| Formula | Space group | Functional | Wavenumber of the lowest-lying optical phonon at the Brillouin zone centre (negative if imaginary) [cm^-1] |
|---|---|---|---|
| Al2TeSe | Fmmm | MACE-MPA-0 (machine-learned potential) | -119.1 |
| NaRb₃H₄ | Pmmm | PET-OMat-S (machine-learned potential) | -243.3 |